Computed values

When Al-substituted rutile TiO2 (24-f.u. supercell, 2 Al_Ti, 1 oxygen vacancy) (lowest arrangement found, stress-free) is calculated with HSE06 on r²SCAN+rVV10 geometries (remark: not checked against measurements), the energy relative to 0.917 rutile TiO2 + 0.042 corundum Al2O3 is 68.7 meV per formula unit.